## NiCdSn2 in P-3m1
PET-OMat-S (machine-learned potential) results
elastic constant C44: 28.84 GPa
Poisson's ratio (Hill average): 0.306
longitudinal speed of sound in a polycrystal: 3.625 km/s
transverse speed of sound in a polycrystal: 1.916 km/s
elastic Debye temperature: 227.8 K

## MgZnSiGeO6 in R3
MACE-MPA-0 (machine-learned potential) results
elastic constant C44: 54.52 GPa
highest zone-centre vibration of the computed cell: 706.9 cm⁻¹
energy of mixing from MgZnGe2O6 and MgZnSi2O6 in the R3 structure: 3.164 meV/atom
Poisson's ratio (Hill average): 0.291
longitudinal speed of sound in a polycrystal: 7.599 km/s
transverse speed of sound in a polycrystal: 4.128 km/s

## Sn2S3Se in R-3m
MACE-MPA-0+D3(BJ) (machine-learned potential) results
elastic constant C44: 26.29 GPa
Poisson's ratio (Hill average): 0.256
longitudinal speed of sound in a polycrystal: 4.200 km/s
transverse speed of sound in a polycrystal: 2.405 km/s
elastic Debye temperature: 277.8 K

## TiAl2GaO6 in R3
MACE-MPA-0 (machine-learned potential) results
elastic constant C44: 83.17 GPa
highest zone-centre vibration of the computed cell: 645.6 cm⁻¹
energy of mixing from TiAl3O6 and TiGa3O6 in the R3 structure: 10.12 meV/atom

## TaNbCN in R-3m
PET-OMAD-S (machine-learned potential) results
elastic constant C44: 194.1 GPa
Poisson's ratio (Hill average): 0.279
longitudinal speed of sound in a polycrystal: 6.562 km/s
transverse speed of sound in a polycrystal: 3.634 km/s
elastic Debye temperature: 545.3 K

## La2SbBi in R-3m
PET-OMat-S (machine-learned potential) results
elastic constant C44: 38.36 GPa
Poisson's ratio (Hill average): 0.281
longitudinal speed of sound in a polycrystal: 3.379 km/s
transverse speed of sound in a polycrystal: 1.863 km/s
elastic Debye temperature: 187.2 K

## MgCd4S4Te in I-4m2
PET-OMat-S+D3(BJ) (machine-learned potential) results
elastic constant C44: 18.99 GPa
Poisson's ratio (Hill average): 0.379
longitudinal speed of sound in a polycrystal: 3.980 km/s
transverse speed of sound in a polycrystal: 1.758 km/s
elastic Debye temperature: 198.7 K

## Mg2Zn2SnGe3O12 in R3
MACE-MPA-0 (machine-learned potential) results
elastic constant C44: 47.52 GPa
highest zone-centre vibration of the computed cell: 650.7 cm⁻¹
energy of mixing from MgZnSn2O6 and MgZnGe2O6 in the R3 structure: 18.77 meV/atom
Poisson's ratio (Hill average): 0.309
longitudinal speed of sound in a polycrystal: 6.653 km/s
transverse speed of sound in a polycrystal: 3.495 km/s

## FeCo2Ni in I-4m2
PET-OMat-S (machine-learned potential) results
elastic constant C44: 126.5 GPa
Poisson's ratio (Hill average): 0.306
longitudinal speed of sound in a polycrystal: 5.705 km/s
transverse speed of sound in a polycrystal: 3.015 km/s
elastic Debye temperature: 450.7 K

## ScZnAlO4 in R3m
rigid-ion Morse (force field) results
elastic constant C44: 78.00 GPa
Poisson's ratio (Hill average): 0.340
longitudinal speed of sound in a polycrystal: 8.143 km/s
transverse speed of sound in a polycrystal: 4.009 km/s
elastic Debye temperature: 609.0 K

## BiSbSeTe2 in R3m
PBE+D3(BJ) results
elastic constant C44: 31.34 GPa

## Mg2CdZnO4 in P4/mmm
DFT (PBEsol) results
elastic constant C44: 87.40 GPa